When defect chalcopyrite zinc gallium telluride is calculated with PET-OMAD-S (machine-learned potential) (remark: without LO-TO splitting), the highest optical phonon frequency at Γ is 213 cm-1. When 4H-silver is calculated with GGA-PBE, the DOS near E<sub>F</sub> (about ±0.2 eV) is 0.278 states/eV per atom and the ⟨v<sub>F</sub>⟩ is 13.64 10⁵ m/s. When rock-salt tantalum carbide (Fm-3m) (under uniaxial strain of +3.6% in the [001] direction, other dimensions fixed) is calculated with GGA-PBEsol, the calculated energy gap is 0.00 eV. We ran GGA-PBEsol on trigonal gallium aluminum nitride Ga<sub>2</sub>AlN<sub>3</sub> (P3m1) (under biaxial strain of +1% in the (0001) plane) and found that its a-axis lattice constant is 3.183 Å, its lattice constant c is 7.687 Å, its mass density is 5.131 g/cm^3, its average distance from each atom to its closest neighbor is 1.926 Å, its shortest Al–X distance (X in the first shell) is 1.891 Å and its longest Al–neighbour distance in the first coordination sphere is 1.928 Å.